DFT results

[PBEsol] GdMnSi (space group #129): resistivity at 300 K = 98 μΩ cm